First-principles data

compound & symmetry & case & method & remark & result & measured \\
\hline
ordered Ga$_{0.625}$Al$_{0.375}$N & P3m1, No. 156 & +0.5% strain applied along the [1$\bar{1}$00] axis & PBEsol & - & lattice constant a 3.166 Å; lattice constant c 20.45 Å; density 5.085 g/cm³; mean distance to the nearest neighbour 1.918 Å; shortest distance from Al to its first shell of neighbours 1.897 Å; longest distance from Al to its first shell of neighbours 1.917 Å & - \\
HfZr$_2$GeO$_8$ & P$\bar{4}$m2, No. 115 & at 5 gigapascals & PBE & - & mean electron mass 0.36 m_e & - \\
Na$_2$PtO$_2$ & Immm, No. 71 & under biaxial strain of +2.4% in the (001) plane, other dimensions fixed & LDA & without LO-TO splitting & top optical phonon 555 cm-1 & - \\
MgHgZnTe$_3$ & Cm, No. 8 & keeping the CdHgZnTe$_3$ lattice & HSE06@PBE & - & calculated band gap 1.51 eV & - \\
Zr$_6$CoGa$_2$ & P$\bar{6}$2m, No. 189 & - & PBE & - & density of states within about 0.2 eV of the Fermi level 1.187 states/eV per atom & - \\
scandium tantalate (ScTaO$_4$) & Cmc2$_1$, No. 36 & uniaxial ε_[100] = +2.4%, ε$_⊥$ = 0 & LDA & - & calculated smallest direct gap 3.440 eV & - \\
rock-salt lead(II) selenide & Fm$\bar{3}$m, No. 225 & - & SevenNet-l3i5 (machine-learned potential) & without LO-TO splitting & top optical phonon 44 cm-1 & zone-centre TO phonon 44 cm⁻¹ (300 K) \\
ScVPSb & P6$_3$mc, No. 186 & at 5 gigapascals & PBE & doubtful & density of states within about 0.2 eV of the Fermi level 0.300 states/eV per atom & - \\
YSc$_6$N$_7$ & C2/m, No. 12 & +1% equibiaxial strain in (010) & MACE-MPA-0+D3(BJ) (machine-learned potential) & - & volume 11.9 Å³/atom & - \\
ZrSnSe$_4$ & - & two-dimensional structure, keeping the ZrTiSe$_4$ lattice & PBE & - & density of states within about 0.2 eV of the Fermi level 0.210 states/eV per atom & - \\
WRu$_3$O$_8$ & Pmmm, No. 47 & under biaxial strain of +1% in the (001) plane, other dimensions fixed & r²SCAN & - & mean distance to the nearest neighbour 1.966 Å; shortest distance from Ru to its first shell of neighbours 1.965 Å; longest distance from Ru to its first shell of neighbours 2.044 Å & - \\
L10 PtV & - & keeping the PtMn lattice & WC & - & density of states within about 0.4 eV of the Fermi level 0.967 states/eV per atom & - \\